First-principles data

- Sc2SeTe2, 2D sheet: GGA-PBEsol m_h* (harmonic average over directions) 0.172 m0